Crystal & Case & Theory & Remark & Result \\
\hline
perovskite BaTiO3 with 2 Nd for Ba and 1 Ba vacancy in 8 formula units & lowest arrangement found, stress-free, space group P4mm, pseudocubic axes a ≤ b ≤ c, single domain at 0 K and fixed strain & r2SCAN+rVV10 with PBEsol's Born charges and ε∞ & this method missed its lab check; the cell is polar, so this may be a frozen ferroelectric's response & secant permittivity along b between ±1 MV/cm 206; induced dipole moment per unit volume along b in a 1 MV/cm field 18.11 μC/cm²; dielectric energy density at an applied field of 1 MV/cm in the b direction 5.68 J/cm³ \\
Ru(0001)-(2×2)-O (hcp hollow, 1/4 ML) & band of the bend of CH bonded to two C and Pt (the 2nd highest in wavenumber of 5 such; one mode per cell) at the reacting site after the step Pt(MeCp)Me3 → C9H15Pt* + H* (Pt(MeCp)Me3 dissociates at a C-H bond of the ring's methyl), A$_{cell}$ = 1.0 nm² & r2SCAN+rVV10 & such values missed their lab check in r2SCAN+rVV10; the product may have lower forms & harmonic frequency ω 1249 cm^-1; harmonic frequency with H replaced by D 989 cm^-1 \\
a-InGaZnO$_4$ (cooling rate 3 K/ps) & O atom (bonded to 1 In, 1 Ga and 1 Zn at 1.84 to 2.16 Å), melt-quench model no. 6, without defects & LAK on r2SCAN geometries & such values missed their lab check; a learned potential made the glass & oxygen-17 quadrupolar coupling C_Q 5.07 MHz \\
the aqueous reaction HOCl + Si(OH)2(SiH3)2 → HCl + Si(OH)2(SiH3)(OSiH3) & undissociated molecules at 1 mol/L in pure water, no explicit solvent & DLPNO-CCSD(T)/CBS//B3LYP-D4 plus ωB97M-V/SMD solvation & checked against only a few measurements & reaction Gibbs energy Δ$_r$G at 25 °C -465.5 kJ mol⁻¹ \\
fragmentation of gaseous Sc(OAc)$_3$ into Sc(OAc)$_2$ and OAc⁻ upon electron capture & - & B2GP-PLYP-D3(BJ)//ωB97X-D3(BJ) & not checked against measurements & reaction threshold energy from thermochemistry at 0 K 2.73 eV \\
tetragonal (P42/nmc) Hf0.75Zr0.25O2 with Gd on 12.5% of the cation sites and compensating vacancies on 3.12% of the O sites & stress-free, one quasi-random Hf21Zr7Gd4O62 cell & GGA-PBEsol & not checked against measurements; nearer to cubic than to tetragonal & shortest cell edge in the pseudocubic setting 5.113 Å; median of the three pseudocubic lattice parameters 5.116 Å; longest pseudocubic lattice constant 5.119 Å \\
the reaction SiHCl3* → SiCl3* + H* on Ni-terminated δ-Ni2Si(100) (axes b < a < c) precovered with 5.7 Cl per nm² & 1.05 nm² cell & r2SCAN+rVV10//rev-vdW-DF2 & the same calculation in rev-vdW-DF2 missed its lab check on clean surfaces' barriers & transition-state energy relative to the adsorbed reactant 0.22 eV; transition-state energy referenced to the vapour-phase reactant -0.96 eV; coverage-induced shift of the transition-state energy from its clean-surface value, both relative to the gas phase 0.79 eV \\
amorphous gallium zinc oxide with an atomic Ga:Zn ratio of 2:1 & O atom (bonded to 3 Ga and 1 Zn; to 2 Ga and 1 Zn without the defect; 3.80 Å from the defect) at an O vacancy holding two H (charge 0; as two H on metals; the missing O was bonded to 2 Ga and 1 Zn; nearest metals Ga at 2.0 Å, Zn at 2.0 Å, Ga at 2.3 Å, Ga at 3.2 Å and Ga at 3.2 Å) & r²SCAN & not checked against measurements; a learned potential made the glass; with the core hole its sign may differ & initial-state O 1s core-level binding energy shift relative to the O average in the defect-free film 0.21 eV; change in the atom's initial-state O 1s binding energy on introducing the defect 0.59 eV \\
V_Si–H complex near the interface of HfSiO$_4$ on Si(001) & interface 1 (HfSiO$_4$ on the upper Si(001) face), 3.1 Å into the Si & HSE & one site in one model & net spin magnetic moment in charge state 0 1 Bohr magnetons; H–Si bond length, the shortest bond of the H atom, in charge state 0 1.508 Å; partial charge of the hydrogen atom from intrinsic atomic orbitals, charge state 0 -0.09 e; largest local magnetic moment by Hirshfeld analysis, on Si, charge state 0 0.45 Bohr magnetons \\
O interstitial in amorphous In-Ga-O (In:Ga = 3:1) & site hosting a peroxo group at defect charge 0, one O having Ga and In neighbors at 2.04 and 2.14 Å respectively, its partner three In at 2.16, 2.32 and 2.40 Å & HISS & a learned potential made the glass; not checked against measurements, and a related check on crystals missed; a single hole may be bound too weakly; one site in one model; includes a lasting rearrangement of the glass & (0/−) thermodynamic transition level below the conduction band edge 0.24 eV \\
amorphous indium gallium oxide with an atomic In:Ga ratio of 1:1 & In atom (bonded to 5 O; 2.46 Å from the defect) at an O vacancy (charge 0; the missing O was bonded to 3 In and 1 Ga; nearest metals Ga at 1.5 Å, In at 2.0 Å, In at 2.4 Å, In at 2.5 Å and Ga at 3.5 Å) & HSE06 on r2SCAN geometries & such values missed their lab check, which had only other elements; a learned potential made the glass & ¹¹⁵In NMR quadrupolar coupling parameter C_Q -341 MHz \\
amorphous gallium zinc oxide with an atomic Ga:Zn ratio of 5:1 & Ga atom (bonded to 4 O; 3.66 Å from the defect) at interstitial H (charge -1; as a hydroxyl; nearest metals Ga at 2.3 Å, Ga at 2.5 Å, Ga at 2.6 Å, Zn at 2.7 Å and Ga at 2.9 Å) & HSE06 on r2SCAN geometries & such values missed their lab check; a learned potential made the glass; metals trap two of the electrons & ⁷¹Ga quadrupolar coupling constant C_Q -6.2 MHz \\
carbon substituting for oxygen near the interface of amorphous Al$_2$O$_3$ on amorphous InGaZn$_4$O$_7$ & 6.6 Å into the a-InGaZn$_4$O$_7$ from interface 1 & TASK & one site in one model; a metastable level in HSE06; the glass itself may hold the carrier; includes a wider rearrangement of the stack; the same calculation in HSE06 missed its lab check & defect level (+3/+2) above E$_V$ of a-InGaZn$_4$O$_7$ 0.73 eV; defect level (+1/0) above E$_V$ of a-InGaZn$_4$O$_7$ 1.49 eV; defect level (0/-1) above E$_V$ of a-InGaZn$_4$O$_7$ 1.43 eV; defect level (-1/-2) above E$_V$ of a-InGaZn$_4$O$_7$ 1.42 eV \\
zircon-type ZrSiO$_4$ & potassium interstitial defect, in the lowest-lying minimum on its diffusion path & r²SCAN & not checked against measurements & lowest principal value of the defect elastic dipole, q = +1, Fermi energy at the valence-band maximum (expansion positive) 7.8 eV; P$_2$ (principal elastic dipole components ordered P$_1$ ≤ P$_2$ ≤ P$_3$, positive = expansive), q = +1, E$_F$ = E$_{VBM}$ 24.9 eV; elastic dipole tensor, max. principal value (q = +1, E$_F$ at VBM, > 0 for expansion) 26.4 eV \\
reaction Si2Cl6* → 2 SiCl3* on Si-terminated IrSi(011) (axes b < a < c) precovered with 7.6 Cl per nm² & lateral cell area: 1.57 nm² & optB88-vdW//rev-vdW-DF2 & the same calculation in rev-vdW-DF2 missed its lab check on clean surfaces' barriers; the layer rearranges into a higher form than its reference, and a lower one may exist; only an estimate, as no saddle converged; the clean surface's value is doubtful; it binds differently on the clean surface & coverage-induced shift of the transition-state energy from its clean-surface value, both relative to the gas phase 2.68 eV \\
monolayer GaS on a polar monolayer of CuBiP2S6 & √3×√3 on 1×1 cells, rotated by 30°, the polar layer strained to fit, as the polar layer's dipole switches from away from GaS to toward it & HSE06-D3(BJ) on r2SCAN+rVV10 geometries & not checked against measurements & Δ[φ(vacuum above) − φ(vacuum below)] 0.614 V \\